Calculations on In3Ga4AlN8 (R3m) with r2SCAN yield a lattice parameter a of 3.294 angstrom and a c-axis lattice parameter of 65.27 angstrom.
Calculations on a neutral interstitial hydrogen atom in orthorhombic intermetallic Ta13W3 (Amm2, no. 38) (32 atoms per supercell) with r2SCAN yield a maximum change in position of a host atom of 0.060 angstrom.
Calculations on aluminum replacing indium (site 3 of 3) in orthorhombic Sc4In3N7 (scandium indium nitride) (Imm2, no. 44) (1 in every 6 substituted) with DD-r2SCANH yield a calculated width of the largest electronic gap close to E_F of 2.287 eV and a calculated HOMO-LUMO gap of 2.287 eV.
Calculations on monoclinic ordered Cs3.5Rb0.5AsI (Pm, no. 6) with r2SCAN yield an average Cs nearest-neighbor distance of 3.575 angstrom and an average Rb nearest-neighbor distance of 3.659 angstrom.
Calculations on ZrTiNbN3 (C2/c) with r2SCAN yield a formation enthalpy of -1.65 eV/atom.
Calculations on tetragonal intermetallic CaNbRh (P4/nmm, no. 129) with LDA yield a DOS within ~0.4 eV of E_F of 0.760 states/eV per atom.
With r2SCAN, we obtain for Sc2NiPtCu2Sn2 (P-4m2) a cell volume per atom of 16.3 A^3/atom.
With PBEsol, we obtain for bismuth replacing sulfur (site 1 of 2) in orthorhombic scandium sesquisulfide (Fddd, no. 70) (1 in every 24 substituted) (remark: doubtful) a M_tot per cell of 0.459 μB and a highest spin moment of any atom of 0.127 μB.
Calculations on chlorine replacing sulfur (3-fold site) in monoclinic Cs2PbZn2S4 (cesium lead zinc sulfide) (C2/m, no. 12) (1 in every 12 substituted) with HSE06 yield a calculated width of the largest electronic gap close to E_F of 1.796 eV and a calculated HOMO-LUMO gap of 0.000 eV.
Calculations on the (100) face of monoclinic intermetallic Ti2Mo3 (C2/m, no. 12) (12.7-Å-thick slab) with WC yield a vacuum work function of 3.49 eV.
With HISS, we obtain for the (001) surface of Ti2Se (C2/m) (9.1 Å film) a DOS within ~0.2 eV of E_F of 0.410 states/eV per atom.
With r2SCAN, we obtain for NbW6Al (C2/m) a DOS within ~0.4 eV of E_F of 0.584 states/eV per atom.
Calculations on a neutral Bi-on-In antisite in RbInBiH (R3m) (32-atom cell, from the pure elements) with PBEsol (remark: doubtful) yield an E_form of 0.94 eV.
With PBEsol+D3(BJ), we obtain for neutral antisite gallium on the indium sublattice (next to 1 In, 1 S and 2 Se) in monoclinic ordered In0.75Ga0.25Se0.5S0.5 (Pm, no. 6) (32-atom cell, chemical potentials of the pure elements) (remark: doubtful: it includes the strain energy of another functional's geometry) an E_form of -0.11 eV.
With LDA, we obtain for rhombohedral Zr3N2 (zirconium nitride) (R-3c, no. 167) a DOS within ~0.4 eV of E_F of 0.494 states/eV per atom.
Calculations on a sheet of Mo2STe3 (Pmn21) (2 layers) with mTASK (remark: doubtful) yield a valence band maximum below the vacuum level of 3.99 eV.
Calculations on Ba2Au4AlGe3 (P-4m2) with r2SCAN yield a lattice parameter a of 4.579 angstrom and a c-axis lattice parameter of 10.80 angstrom.
With HSE06, we obtain for monoclinic KTlO (potassium thallium oxide) (C2/m, no. 12) a calculated lowest direct bandgap of 2.577 eV.
Calculations on neutral antisite aluminum on the zirconium sublattice in tetragonal intermetallic ZrTa2Al4 (I4/mmm, no. 139) (28-atom cell, chemical potentials of the pure elements) with OFR2 (remark: doubtful: it includes the strain energy of another functional's geometry) yield an E_form of 3.02 eV.
Calculations on the (100) face of tetragonal Na2SrCoO4 (sodium strontium cobalt oxide) (I-4, no. 82) (14.2-Å-thick slab) with r2SCAN yield a highest spin moment of any atom of 2.074 μB.
With HSE06, we obtain for the (100) face of tetragonal intermetallic Ca6ZnGa (I4/mmm, no. 139) (13.1-Å-thick slab) a vacuum work function of 2.96 eV.
With PBEsol, we obtain for the (100) face of tetragonal LiAgMoO4 (lithium silver molybdenum oxide) (I-4, no. 82) (12.6-Å-thick slab) a CBM depth below vacuum of 4.17 eV.
Calculations on the (001) face of orthorhombic Ag2ZnF5 (silver zinc fluoride) (Cmcm, no. 63) (5.3-Å-thick slab) with MS-B86bl yield a DOS within ~0.2 eV of E_F of 0.629 states/eV per atom.
With r2SCAN+rVV10, we obtain for tetragonal intermetallic FePtPdCu (I-4m2, no. 119) a DOS within ~0.4 eV of E_F of 0.402 states/eV per atom, a spin polarization ratio near the Fermi energy of -39.19 % and a highest spin moment of any atom of 3.469 μB.
Calculations on the (001) surface of Au5Ag2In3 (C2/c) (10.3 Å film) with HSE06 yield a vacuum work function of 4.46 eV.
With PET-OMat-S (machine-learned potential), we obtain for rhodium replacing platinum in rhombohedral PtSSe (R-3m, no. 166) (1 in every 8 substituted) (remark: doubtful: it includes the strain energy of another functional's geometry) a substitutional energy of 0.02 eV.
Calculations on tetragonal intermetallic MnFe5Ni6 (P4/mmm, no. 123) with LDA (remark: doubtful: the cells may be in different spin or electronic states, so their differences needn't come from the stated change) yield a DOS within ~0.4 eV of E_F of 1.119 states/eV per atom, a spin polarization ratio near the Fermi energy of -14.70 % and a highest spin moment of any atom of 2.539 μB.
With vdW-DF-cx, we obtain for the (010) face of monoclinic AcLaS4 (actinium lanthanum sulfide) (Cm, no. 8) (12.9-Å-thick slab) a valence band maximum below the vacuum level of 4.61 eV.
With PET-OMat-S (machine-learned potential), we obtain for cubic intermetallic MnRhNiAl (F-43m, no. 216) a cell volume per atom of 13.0 A^3/atom.
Calculations on a two-dimensional (2D) nanosheet of triclinic NbS2F2 (P-1, no. 2) (layer number N = 1) with HSE06+D3 yield a calculated energy band gap of 2.92 eV.
With PBEsol, we obtain for tetragonal intermetallic Mn3Co4Pt (P-4m2, no. 115) (remark: doubtful) a DOS within ~0.4 eV of E_F of 1.155 states/eV per atom, a spin polarization ratio near the Fermi energy of -33.99 % and a highest spin moment of any atom of 2.858 μB.
With BEEF-vdW, we obtain for monoclinic Pd7ZnSb2As2 (C2/m, no. 12) a DOS within ~0.4 eV of E_F of 0.446 states/eV per atom.